Calculated properties

[HSE06] monoclinic ZrO2 (space group P21/c), Ru on Zr's site, charge -1, spin 1/2, about C1 symmetry, nucleus: Ru with 6 O at 1.99 to 2.23 Å, part of the defect and with the most spin (remark: transition-metal guests' couplings missed their lab check; the orbital term is left out, and may be large): ¹⁰¹Ru HFC tensor eigenvalue with the smallest absolute value = 15.0 MHz, ¹⁰¹Ru A-tensor eigenvalue with the second-largest absolute value = 73.2 MHz, A(¹⁰¹Ru) principal component of largest magnitude = 132 MHz, core-polarisation contribution to the isotropic ¹⁰¹Ru hyperfine constant = 22.3 MHz